Simulation summary

low-density amorphous InGaZnO₄ (4.75 g/cm³), In atom (with a share of the trapped electrons; neighbours O at 2.14, 2.18, 2.29 and 2.54 Å; nearest metal In at 2.86 Å; 1.94 Å from the defect) at an O vacancy (charge 0; the missing O was bonded to 3 In; nearest metals In at 1.9 Å, In at 2.1 Å, In at 2.4 Å, Ga at 3.3 Å and Ga at 3.6 Å) by LAK ΔSCF on r2SCAN geometries (remark: not checked against measurements; a learned potential made the glass) → core-electron binding energy shift ΔCEBE of In 3d from the In mean in the defect-free film 0.38 eV
rutile TiO2 [P42/mnm], interstitial Ru by DFT-HSE06 (remark: a lower state may be missing; less sure for a partly filled d or f shell; a charge may not be stable; the host's gap is unsure; this method missed its lab check) → transition level ε(4+/3+) measured from the VBM 1.86 eV, transition level ε(4+/3+) measured down from the CBM 1.54 eV, transition level ε(3+/2+) measured from the VBM 2.00 eV, transition level ε(3+/2+) measured down from the CBM 1.40 eV
NH₂/NH-terminated amorphous Si₃N₄ (4.3 NH₂/nm², 4.3 NH/nm²), reaction Ru(tmm)(CO)3 → Ru(tmm)(CO)2* + CO (Ru(tmm)(CO)3 = tricarbonyl(trimethylenemethane)ruthenium) at a full inhibitor layer of benzenethiol (bound by PhSH + NH2* → C6H5S* + NH3; 3.4 per nm²), less one molecule per cell,, lateral cell area 1.16 nm², under 10 Pa of gas by transition-state theory on HSE06-D3(BJ)//r2SCAN+rVV10 (remark: not checked against measurements; an unconfirmed saddle; its edge-sharing tetrahedra may be unusually reactive; one patch of a glass that a learned potential made; the slab has a lower form; with estimated vibrations) → log10 of the first-order rate constant for reaction of the adsorbed species, in s⁻¹, at 250 °C -9.1
cobalt monosilicide [#198], isolated [111] nanowire with a diameter of 0.75 nm, made, wire stoichiometry Co₁₆Si₁₆, 32 atoms in the 1D unit cell by PBEsol on rescaled r2SCAN geometries (remark: this method missed its lab check on elements' work functions; partly reconstructed from the ideal cut) → electron work function 4.63 eV
Cl-loss channel forming SiClBrI⁻ in DEA to gaseous SiCl₂BrI by r2SCAN-D4//ωB97X-D3(BJ) (remark: not checked against measurements) → Eth (thermochemical, 0 K) 1.43 eV
interstitial C in a stack of amorphous Al₂O₃ sandwiched between Mo(110) electrodes, with an excess of 6.2 O per nm², in the terminating plane of the electrode at interface 1, density 8.9×10¹³ cm⁻² by DFT-r2SCAN (remark: one site in one model; not checked against measurements) → formation energy at the electrode's Fermi level (against graphite) -0.22 eV
reaction Ru(cymene)(chd)* → Ru(cyclo[CH2CHCHCHCHCH])(cymene)* + H* on Ru(0001) precovered with 5.0 H per nm², 1.59 nm² cell, chd: 1,3-cyclohexadiene, cymene: p-cymene by rev-vdW-DF2 (remark: this method missed its lab check on clean surfaces' barriers; the search may have missed a lower arrangement of the layer) → activation energy (Ea) relative to the adsorbed reactant state 0.81 eV, change in transition-state energy from the clean surface, with both energies relative to the gas 0.14 eV
bare TiSi₂ (001) substrate (C54 phase), C atom (in C4H10N; bonded to 2 H, N and C; one of 2 alike) of reacted Ta(NtBu)(NEt2)3 (split into C12H29N3Ta (on Si and Ti) and C4H10N (on Si and Ti)), areal coverage of 0.64 per square nanometer by r2SCAN+rVV10 (remark: the thin slab distorts; the surface is metastable, as it has a lower form; other products may be lower) → smallest bond length d(C–H) 1.09 Å, d_max(C–H) 1.10 Å, carbon–nitrogen bond length 1.48 Å, bonded C–C distance 1.52 Å, height above the topmost non-hydrogen atom of the adsorbate-free surface 2.7 Å
HfO₂(-111) (monoclinic, clean surface), ordered monolayer of the carboxylic acid C19H38O2 (R-COOH → RCOO* + H*, R = octadecyl, H* on a surface anion), packing density 4.58 molecules/nm², 2 per supercell by BEEF-vdW on rev-vdW-DF2 geometries (remark: not checked against measurements) → monolayer formation energy per molecule from the uncoated substrate and the vapor (negative values favorable) -2.51 eV
a-InGaZnO (In:Ga:Zn = 1:3:6), Zn atom (bonded to 4 O at 1.92 to 2.00 Å), sample 4, generated by quenching, no defect introduced by HSE06 on r2SCAN geometries (remark: such values missed their lab check; a learned potential made the glass) → C_Q(⁶⁷Zn) 14.3 MHz
OH/H-terminated Si(100)-(2×1) (one of each per dimer, all OH on the same side of the dimer row), C atom (bonded to 3 H and C; one of 2 alike) of intact adsorbed AlMe2(OiPr), areal coverage of 0.85 per square nanometer by r2SCAN ΔSCF on r2SCAN+rVV10 geometries (remark: not checked against measurements) → carbon 1s core-electron binding energy shift (ΔCEBE) relative to C bonded to 3 H and one C in gaseous (CH3)2AlOCH(CH3)2 -1.32 eV, initial-state part of the C 1s shift (relative to C bonded to 3 H and C in gaseous AlMe2(OiPr)) -0.18 eV, final-state (screening) part of the C 1s shift (relative to C bonded to 3 H and C in gaseous AlMe2(OiPr)) -1.14 eV
iodine–cesium neutral-atom pair in isolation, most stable electronic state found within the spin-unrestricted approach by scalar-relativistic r2SCAN → net number of unpaired spins at a separation of 1 Å 2, net number of unpaired spins at a separation of 1.1 Å 2, net number of unpaired spins at a separation of 1.2 Å 2, net number of unpaired spins at a separation of 1.3 Å 2, net number of unpaired spins at a separation of 1.4 Å 2, net number of unpaired spins at a separation of 1.5 Å 2